Computed values

Q: What does DFT (PBE) give for Al2NP [R3m] (-2.25% uniaxial strain along [0001])?
A: The energy relative to the unstrained cell is 6.072 meV/atom and the uniaxial stress, positive in tension is -5.490 GPa.

Q: What does DFT (PBE) give for SrCaSn2O6 [Fm-3m, no. 225]?
A: The mean electron effective mass is 0.19 m_e.

Task: estimate the DFT (PBE) result for an isolated sheet of TiVS4.
Answer: work function 5.6 eV

Task: estimate the DFT (PBEsol) result for an isolated sheet of HfSeTe (biaxially strained in plane by +3%).
Answer: energy relative to the unstrained cell 15.56 meV/atom and mean in-plane stress, positive in tension 1.856 N/m